crystal & symmetry & functional & computed band gap [eV] \\
\hline
CaZrP2 & R-3m & DFT (PBEsol) & 0.0 \\